crystal; system; functional; remark; Mo–O distance of the forming or breaking bond in the activated complex [Å]; Mo–C distance of the forming or breaking bond in the activated complex [Å]
bare W(110); "reaction [C4H7O]* + Mo(cht)(CO)3 → [C4H7O]Mo(cht)(CO)2* + CO (Mo(cht)(CO)3 = tricarbonyl(cycloheptatriene)molybdenum) at a full inhibitor layer of butanal (bound by butanal → C4H7O* + ½ H2; 4.0 per nm²), less one molecule per cell,, 1.48 nm² cell"; r²SCAN+rVV10; "a spectator ligand has slipped on or left its metal; an unconfirmed saddle"; 2.18; 2.91